At the RPBE//rev-vdW-DF2 level, the reaction Ti(NH2)CpCl* → TiCpCl* + NH2* on N/Ti-terminated TiN(100) (remark: this method puts whole depositions too far uphill) shows a reaction energy (each species adsorbed separately) of 0.97 eV. At the r²SCAN+rVV10 level, an unsupported (100) nanosheet comprising 8 cationic layers of t-ZrO₂ (P42/nmc) (indexed with a = 3.6 Å, b = 3.6 Å, c = 5.2 Å, O adatoms in a peroxo configuration, 3 per 37 Å² cell on each face) (remark: not checked against measurements; it may have no barrier to the lower form; rough, as the bare film leaves this phase; only metastable) shows an energy change from the bare film (per O added as a peroxide, taking up O2, negative if favorable) of 0.578 eV.